r2SCAN+rVV10//rev-vdW-DF2 gives the bond-breaking step HCOOH* → HCOO* + hydrogen adatom on rhodium (111) with a preadsorbed CH2CHCH2 density of 3.0 nm⁻² (1.01 nm² cell) (remark: the same calculation in rev-vdW-DF2 missed its lab check on clean surfaces' barriers; the slab's lower magnetic state isn't used) an energy barrier for the surface reaction from the adsorbed initial state of 0.19 eV, a reverse barrier height, E_b,rev, from products at infinite separation on the surface of 1.16 eV and a ΔΔE_TS (covered − clean, each vs. gas phase) of -0.10 eV.
optB88-vdW//rev-vdW-DF2 gives the reaction Ir(CH2CHCH2)3* → Ir(CH2CHCH2)2* + CH2CHCH2* on Ir(111) precovered with 1.9 CH2CHCH2 per nm² (1.61 nm² cell) (remark: the same calculation in rev-vdW-DF2 missed its lab check on clean surfaces' barriers) an energy barrier for the surface reaction from the adsorbed initial state of 0.56 eV.